Computed values

Compound  Case  Functional  Remark  ΔE_vac relative to the adsorbate-free surface [eV]
α-cristobalite SiO2(101) with 4.9 single silanols per nm²  adsorbed product of the step O-SiMe2(NMe2)* + O3 → O-SiMe2(NMeCH2-OOOH)* (earlier: SiMe2(NMe2)2 binds at O-H and loses NMe2 as HNMe2), coverage 0.61 per nm²  r2SCAN on r2SCAN+rVV10 geometries  the product may have lower forms  -0.61